| Crystal | Symmetry | Theory | Result |
|---|---|---|---|
| monoclinic KCrSnS4 | Pm, #6 | r2SCAN meta-GGA | average K Bader charge 0.84 e; average Cr Bader charge 1.43 e; average Sn Bader charge 1.71 e; average S Bader charge -1.00 e |
| monoclinic Sc6PdP2S3 | C2/m, #12 | r2SCAN meta-GGA | average Sc Bader charge 1.66 e; average Pd Bader charge -1.63 e; average P Bader charge -1.87 e; average S Bader charge -1.53 e |
| lithium formate monohydrate (CH3LiO3) | - | r2SCAN+rVV10 | average Li Bader charge 0.90 e; average H Bader charge 0.44 e; average C Bader charge 1.73 e; average O Bader charge -1.32 e |
| monoclinic CoPd2Te6 | C2/m, #12 | r2SCAN+rVV10 | average Co Bader charge 0.14 e; average Pd Bader charge -0.18 e; average Te Bader charge 0.04 e |
| monoclinic RhTe | P21/c, #14 | r2SCAN meta-GGA | average Rh Bader charge -0.22 e; average Te Bader charge 0.22 e |
| monoclinic Sc2I2Br | C2/m, #12 | r2SCAN+rVV10 | average Sc Bader charge 1.05 e; average I Bader charge -0.67 e; average Br Bader charge -0.75 e |
| monoclinic Tl3AgU2Te6 | C2/m, #12 | r2SCAN+rVV10 | average Tl Bader charge 0.47 e; average Ag Bader charge 0.30 e; average U Bader charge 1.72 e; average Te Bader charge -0.86 e |
| cubic Ba2AgBiO6 | Fm-3m, #225 | r2SCAN meta-GGA | average Ag Bader charge 1.30 e; average Ba Bader charge 1.61 e; average Bi Bader charge 2.46 e; average O Bader charge -1.16 e |
| orthorhombic YCoSn2 | Immm, #71 | r2SCAN meta-GGA | average Y Bader charge 1.64 e; average Co Bader charge -0.73 e; average Sn Bader charge -0.45 e |
| monoclinic Sr3AgAu3 | C2/m, #12 | r2SCAN meta-GGA | average Sr Bader charge 1.37 e; average Ag Bader charge -0.46 e; average Au Bader charge -1.22 e |
| rhombohedral BiTa3(PO4)6 | R3, #146 | r2SCAN meta-GGA | average Bi Bader charge 2.24 e; average Ta Bader charge 3.17 e; average P Bader charge 3.91 e; average O Bader charge -1.47 e |
| hexagonal Sc3Zr3CuTe2 | P-62m, #189 | r2SCAN meta-GGA | average Sc Bader charge 1.30 e; average Zr Bader charge 0.62 e; average Cu Bader charge -2.22 e; average Te Bader charge -1.77 e |
| triclinic Mn3Se4 | P-1, #2 | r2SCAN meta-GGA | average Mn Bader charge 1.18 e; average Se Bader charge -0.88 e |
| orthorhombic Ti2Co | Cmcm, #63 | r2SCAN meta-GGA | average Ti Bader charge 0.87 e; average Co Bader charge -1.73 e |
| monoclinic CsK3U2Te6 | C2/m, #12 | r2SCAN+rVV10 | average Cs Bader charge 0.73 e; average K Bader charge 0.80 e; average U Bader charge 1.79 e; average Te Bader charge -1.12 e |
| CaAgGaF6 | P-31c | r2SCAN meta-GGA | average Ag Bader charge 0.82 e; average Ca Bader charge 1.70 e; average Ga Bader charge 2.19 e; average F Bader charge -0.78 e |
| TiNbPt2 | Cmmm | r2SCAN meta-GGA | average Ti Bader charge 1.38 e; average Nb Bader charge 1.12 e; average Pt Bader charge -1.25 e |
| orthorhombic PuRu2SiC | Cmcm, #63 | r2SCAN meta-GGA | average Pu Bader charge 1.62 e; average Ru Bader charge -0.36 e; average Si Bader charge 0.21 e; average C Bader charge -1.11 e |
| tetragonal HfRhIrIn | I-4m2, #119 | r2SCAN meta-GGA | average Hf Bader charge 1.78 e; average Rh Bader charge -0.88 e; average Ir Bader charge -1.46 e; average In Bader charge 0.56 e |
| orthorhombic Sc3Ga3Al2 | Cmcm, #63 | r2SCAN meta-GGA | average Sc Bader charge 1.44 e; average Ga Bader charge -1.89 e; average Al Bader charge 0.68 e |
| VO2F | P212121 | r2SCAN meta-GGA | average V Bader charge 2.38 e; average O Bader charge -0.89 e; average F Bader charge -0.60 e |
| orthorhombic NiGe | Pnma | r2SCAN meta-GGA | average Ni Bader charge -0.16 e; average Ge Bader charge 0.16 e |
| C3H14FGe2InN2O7 | P-1 | r2SCAN+rVV10 | average F Bader charge -0.75 e |
| orthorhombic KCeAgTe4 | Pmmn, #59 | r2SCAN+rVV10 | average K Bader charge 0.79 e; average Ag Bader charge 0.13 e; average Ce Bader charge 1.65 e; average Te Bader charge -0.64 e |